Simulation summary

compound, symmetry, system, theory, remark, result
N on O's site in amorphous In-Ga-Zn oxide (In:Ga:Zn = 3:2:1), -, "at an O site originally bonded to Ga at 1.85 Å, Ga at 1.88 Å, In at 2.20 Å", HISS, "a learned potential made the glass; not checked against measurements, and a related check on crystals missed; a single hole may be bound too weakly; one site in one model", effective correlation energy U 0.89 eV
amorphous Al2O3 surface with an OH density of 7.2 nm⁻², -, "(1-ethyl-1,4-cyclohexadiene)(ethylbenzene)ruthenium adsorbed, cell footprint 1.11 nm²", r²SCAN+rVV10, not checked against measurements; one patch of a glass that a learned potential made; the slab has a lower form, molecular adsorption energy (negative if bound) -1.22 eV
clean tungsten (110) surface, -, "MoOF4 adsorbed on a full inhibitor layer of butanethiol (bound by BuSH → C4H9* + S* + ½ H2; 2.7 per nm²), less one molecule per cell,, surface cell area 1.48 nm², p = 10 Pa", transition-state theory on optB88-vdW//r²SCAN+rVV10, not checked against measurements; with estimated vibrations, "log10 of the equilibrium fractional coverage by the intact molecule, ignoring reactions (400 °C) 0.0"
α′-InAg3, -, -, r2SCAN, not checked against measurements, electron-phonon coupling constant λ 0.361; transport electron-phonon coupling constant λ_tr 0.366; logarithmic average phonon energy ω_log 8.44 meV
gas-phase dissociative electron attachment e⁻ + SnH(NMe2)2 → Sn(NMe2)2⁻ + H, -, -, ωB97M-V//ωB97X-D3(BJ), not checked against measurements, thermochemical threshold energy at 0 K 0.71 eV
"hydroxylated monoclinic HfO2(-111), with 2.3 terminal OH and 2.3 bridging OH per nm², then modified (OH replaced by Cl: 3.1 per nm²)", -, "recoil ejection of Cl from the surface, Cl recoil perpendicular to and away from the surface, site 0.28 Å below the outermost atom, 2 Cl–Hf surface bonds, cell area 1.31 nm², 0 K", HSE06 on r²SCAN geometries, not checked against measurements, frozen-atom removal energy (to take neutral Cl far away with every atom frozen) 5.57 eV
rock-salt titanium nitride, #225, r2SCAN-optimized geometry, LAK + Boltzmann transport with a constant mean free path, the same calculation in r2SCAN missed its lab check, ordinary weak-field Hall coefficient at 295 K (negative if electron-like) -0.873 ×10⁻¹⁰ m³/C
tantalum (Ta), #229, "freestanding 2.98-nm-thick (100)-oriented thin film, 18-atomic-layer film with current flowing along [001] at 300 K", RPBE on rescaled r²SCAN geometries, not checked against measurements, ballistic conductance per width (Fermi level shifted by -0.2 eV) 61.6 G₀/nm; ballistic conductance per width (Fermi level shifted by -0.1 eV) 56.9 G₀/nm; ballistic conductance per width (Fermi level shifted by +0.1 eV) 47.0 G₀/nm; ballistic conductance per width (Fermi level shifted by +0.2 eV) 43.3 G₀/nm
gaseous MoCl3(NMe2)⁺, -, "doublet, cation of: trichloro(dimethylamido)molybdenum", ωB97X-D3(BJ), -, zero-point energy 2.376 eV
aqueous wet-etch step in which H3PO4 breaks the Si-Cl bond of Si(SiH3)3-Cl (a cluster model for silicon previously etched with a halogen), -, "3 additional explicit H₂O, etchant at 1 mol L⁻¹, associative reaction path", LC-ωPBE-D3(BJ)/SMD//B3LYP-D4, this method missed its lab check, "Gibbs energy of the reactant complex relative to the separated reactants (25 °C) 26.0 kJ/mol; Gibbs energy of the first transition state relative to the separated reactants (Si-O forms, 25 °C) 29.3 kJ/mol; Gibbs energy of the intermediate relative to the separated reactants (adduct, 25 °C) 20.2 kJ/mol; Gibbs energy of the product complex relative to the separated reactants (25 °C) 18.3 kJ/mol"
"In-Ga-Zn oxide (amorphous, 1:1:2 metal atomic ratio)", -, "Zn atom (neighbours O at 1.89, 1.92 and 1.94 Å; H at 1.75 Å; nearest metal Ga at 2.92 Å; 1.75 Å from the defect) at an O vacancy holding one H (charge +1; as H on metal; the missing O was bonded to 2 In and 2 Zn; nearest metals Zn at 1.9 Å, In at 2.1 Å, In at 2.5 Å, Zn at 3.0 Å and Ga at 3.4 Å)", r2SCAN, such values missed their lab check; a learned potential made the glass, quadrupole coupling C_Q of ⁶⁷Zn 19.7 MHz; field-gradient asymmetry η 0.49
bare Ru(0001), -, "C atom (bonded to N and 2 C, and to Ru of the surface; C-N 1.38 Å, C-C 1.42 to 1.46 Å, C-surface Ru 2.19 Å) of intact adsorbed benzotriazole, coverage 0.99 per nm²", r²SCAN ΔSCF on r²SCAN+rVV10 geometries, not checked against measurements, "core-level C 1s binding-energy shift (relative to C bonded to N and 2 C in gaseous benzotriazole, 1.38, 1.40 and 1.41 Å from its heavy neighbours, after adding the adsorbate-free surface's work function) -0.77 eV; initial-state part of the C 1s shift (relative to C bonded to N and 2 C in gaseous benzotriazole, 1.38, 1.40 and 1.41 Å from its heavy neighbours, after adding the adsorbate-free surface's work function) 2.06 eV; final-state (screening) part of the C 1s shift (relative to C bonded to N and 2 C in gaseous benzotriazole, 1.38, 1.40 and 1.41 Å from its heavy neighbours, after adding the adsorbate-free surface's work function) -2.83 eV"